Calculated properties

| Crystal | Symmetry | Functional | Remark | ω_max(Γ) [1/cm] |
|---|---|---|---|---|
| InTi2S4I | P4/mmm | SevenNet-l3i5 (machine-learned potential) | without LO-TO splitting | 304 |